Computed values

compound  case  theory  remark  thermochemical threshold energy at 0 K [eV]
H-loss channel forming SnH(AsH3)⁻ in DEA to gaseous SnH2(AsH3)  -  B2GP-PLYP-D3(BJ)//ωB97X-D3(BJ)  not checked against measurements  1.85
the gas-phase dissociative ionization e⁻ + Ru(C2H4)(CO) → Ru(C2H4)⁺ + CO + 2 e⁻  -  ωB97M-V//ωB97X-D3(BJ)  not checked against measurements; unsure, as CCSD(T) disagrees; a ground state's spin is unsure  8.38
gas-phase ion-pair formation e⁻ + nOctSH → CH3CH2CH2CH2CH2CH2CH2⁺ (rearranged) + CH2SH⁻ + e⁻  parent molecule: 1-octanethiol  r2SCAN-D4//ωB97X-D3(BJ)  not checked against measurements  9.57
O-loss channel forming RuO(OH)2⁻ in DEA to gaseous RuO2(OH)2  -  CCSD(T)//ωB97X-D3(BJ)  not checked against measurements; some of this molecule's thresholds have a large triples correction  2.19
dissociation of an isolated RuO2H2 molecule into RuO2H and H⁻ upon capture of a free electron  -  B2GP-PLYP-D3(BJ)//ωB97X-D3(BJ)  not checked against measurements  2.50
electron-impact ion-pair formation from gas-phase NH2OH giving HONH⁺ and H⁻  parent molecule: hydroxylamine  ωB97M-V//ωB97X-D3(BJ)  not checked against measurements  12.27
dissociation of an isolated NiCl2(OH2) molecule into NiCl(OH2) and Cl⁻ upon capture of a free electron  -  B2GP-PLYP-D3(BJ)//ωB97X-D3(BJ)  not checked against measurements  -0.66
the gas-phase dissociative electron attachment e⁻ + InMe(NEtMe) → In(NEtMe)⁻ + CH3  -  CCSD(T)//ωB97X-D3(BJ)  not checked against measurements  0.62
gas-phase dissociative electron attachment e⁻ + SiMe2(OSiMe3)2 → (CH3)3SiOSi(CH3)2OSi(CH2)(CH3)2 + H⁻  parent molecule: octamethyltrisiloxane  PBE0-D3(BJ)//ωB97X-D3(BJ)  not checked against measurements  3.59
gas-phase dissociative ionization e⁻ + SbH2(NHMe) → SbH(NHMe)⁺ + H + 2 e⁻  -  B2GP-PLYP-D3(BJ)//ωB97X-D3(BJ)  not checked against measurements  9.46
gas-phase reaction e + WOCl → WCl + O⁺ + 2e  -  B2GP-PLYP-D3(BJ)//ωB97X-D3(BJ)  not checked against measurements  21.42
the gas-phase dissociative ionization e⁻ + SiH3(CH2tBu) → SiH2(CH2tBu)⁺ + H + 2 e⁻  -  B2GP-PLYP-D3(BJ)//ωB97X-D3(BJ)  not checked against measurements  10.55
gas-phase ion-pair process e⁻ + W(OH)2 → W(OH)⁺ + OH⁻ + e⁻  -  PBE0-D3(BJ)//ωB97X-D3(BJ)  not checked against measurements; a ground state's spin is unsure  10.87
gas-phase dissociative ionization e⁻ + Mn(MeCp)(CO) → Mn(CO)⁺ + MeCp + 2 e⁻  -  ωB97M-V//ωB97X-D3(BJ)  not checked against measurements  9.86
dissociation of an isolated WI5 molecule into WI4 and I⁻ upon capture of a free electron  -  r2SCAN-D4//ωB97X-D3(BJ)  not checked against measurements  -1.84
gas-phase reaction e + RuFCl → RuF + Cl⁺ + 2e  -  r2SCAN-D4//ωB97X-D3(BJ)  not checked against measurements  17.53